When hexagonal Hf2OsAl3 (P63/mmc) is calculated with DFT (r2SCAN), the mean energy of a set of vacancies is 2.29 eV. We ran r2SCANh on monoclinic TlAg12Ga5B6O24 (C2) and found that its net magnetic moment is 0.00 μB/atom. We ran DFT (r2SCAN) on a tetragonal Mg3Pd4P(001) slab (P4/nmm) (remark: on (001), S next to Pd, H to P) and found that its barrier to splitting gaseous H2S in r2SCAN is 0.53 eV, its barrier to splitting adsorbed H2S in r2SCAN is 0.65 eV and its transition-state energy for splitting H2S in r2SCAN is 0.53 eV. We ran hybrid DFT (HSE06) on rhombohedral Sc6WN8 (R-3m) and found that its calculated band gap is 1.63 eV. When tetragonal K2SnTe5 (I4/mcm) is calculated with G0W0 with spin-orbit coupling, the calculated band gap is 1.05 eV. We ran r2SCAN+rVV10 on trigonal Sc2CI2 (P-3m1) and found that its formation energy is -1.10 eV/atom. We ran r2SCAN+rVV10 on SrTh2SiBi2 (P-3m1) and found that its volume is 33.1 Å³/atom. We ran hybrid DFT (HSE06) on monoclinic Co8OsO4(SO4)7 (Pm) (remark: the magnetic order is undecided) and found that its net magnetic moment is 0.21 μB/atom. We ran r2SCAN+rVV10 on a tetragonal Ba2Ac3O2N3(001) slab (I4/mmm) and found that its work function is 1.59 eV. We ran DFT (r2SCAN) on hexagonal Li2Hf3N4 (P63/mmc) and found that its bulk modulus is 190 GPa. We ran DFT (r2SCAN) on rhombohedral TaNb2Au2C2 (R-3m) and found that its density is 12.93 g/cm³, its energy above competing phases is 19 meV/atom, its cohesive energy is 6.60 eV/atom and its states at Fermi level is 0.41 per eV per atom. We ran hybrid DFT (HSE06) on cubic germanium dioxide (I-43m) and found that its net magnetic moment is 0.00 μB/atom. When trigonal ordered BeSe0.375S0.625 (P3m1) is calculated with hybrid DFT (HSE06), the formation energy is -1.08 eV/atom. When a neutral Cu vacancy in CuGa3Se5 (C222) is calculated with r2SCAN+rVV10, the change of the net moment by a vacancy is 1 μB. When tetragonal TaNbSb (P4/nmm) is calculated with DFT (r2SCAN), the shear modulus is 32 GPa and the Young's modulus is 79 GPa. When Cs3Sc8S12 (P2/m) is calculated with r2SCAN+rVV10, the shear modulus is 31 GPa and the Young's modulus is 77 GPa. When PoO2 (Pbca) is calculated with DFT (r2SCAN), the density is 8.83 g/cm³, the energy above competing phases is -141 meV/atom and the cohesive energy is 3.71 eV/atom. In experiments on PoO2 (Fm-3m), the density is 8.9 g/cm³. We ran hybrid DFT (HSE06) on tetragonal LiGaGe2N4 (I-4) and found that its net magnetic moment is 0.00 μB/atom. When rhombohedral Rh4As3Se5 (R3) is calculated with DFT (r2SCAN), the shear modulus is 79 GPa and the Young's modulus is 197 GPa. We ran hybrid DFT (HSE06) on monoclinic Cu4Si4As4SeS3 (Cm) and found that its formation energy is -0.35 eV/atom. We ran HSE06, as a correction to r2SCAN+rVV10 on an orthorhombic Zn4Ga7O4N7HF(010) slab (Pmn21) and found that its ionisation energy by HSE06 is 9.58 eV and its electron affinity by HSE06 at the most stable face is 7.10 eV. When orthorhombic Mg3HgO2F4 (Ibca) is calculated with hybrid DFT (HSE06), the calculated band gap is 5.17 eV. We ran r2SCAN+rVV10 on tetragonal yttrium monosilicide (I41/amd) and found that its formation energy is -0.88 eV/atom. Measurements on YSi (Cmcm) find a formation enthalpy of -135 kJ/mol (298 K). We ran DFT (r2SCAN) on a hexagonal SrSn3O4(21-30) slab (P-62c) and found that its surface energy is 0.46 J/m2. We ran DFT (r2SCAN) on trigonal CeGeAsO6 (P312) and found that its shear modulus is 73 GPa and its Young's modulus is 192 GPa. When the (110) surface of CsSi (P42/nmc) is calculated with band alignment in G0W0 (on r2SCAN's bands), the ionisation energy by G0W0 is 2.98 eV and the electron affinity by G0W0 at the most stable face is 0.34 eV. When a neutral N vacancy in NaCa3Zr4N8 (R-3m) (N-rich) is calculated with DFT (r2SCAN), the formation energy is -0.67 eV. We ran DFT (r2SCAN) on a cubic RbBa7Sc4Nb4O24(210) slab (P-43m) and found that its surface energy is 1.31 J/m2. When orthorhombic VP2O7 (I212121) is calculated with DFT (r2SCAN), the largest atomic moment is 0.70 μB, the magnetisation is 0.00 T and the lead of parallel spins over the best other order is -1 meV per magnetic atom. We ran DFT (r2SCAN) on cubic Laves phase YRh2 and found that its net magnetic moment is 0.00 μB/atom. We ran DFT (PBEsol) on trigonal Rb4ScHf2SnSbO12 (P3m1) and found that its net magnetic moment is 0.00 μB/atom. We ran DFT (r2SCAN) on rhombohedral Ni5Zn3Ga2 (R-3m) and found that its net magnetic moment is 0.00 μB/atom.